1. rhombohedral VTe₂H [No. 160]: TASK conduction-band effective mass 0.67 mₑ
2. tetragonal TlLi₂Cl₃ [No. 115]: HISS conduction-band effective mass 0.76 mₑ
3. rhombohedral Zn₃Mg₂Se₄Te [No. 160]: SOGGA conduction-band effective mass 0.11 mₑ
4. monoclinic PbCs₂Br₄ [No. 12]: TASK (remark: doubtful) conduction-band effective mass 0.82 mₑ
5. monoclinic Mo₄Se₃Te₅ [No. 8]: GLLB-SC (remark: doubtful) conduction-band effective mass 0.61 mₑ
6. GdSI [Pmmn]: HSEsol (remark: doubtful) conduction-band effective mass 0.69 mₑ
7. trigonal Ta₄Sr₄BaO₁₅ [No. 156]: DFT (PBEsol) conduction-band effective mass 0.78 mₑ
8. RbZnAuTe2 [Cmme]: mBJ conduction-band effective mass 0.51 mₑ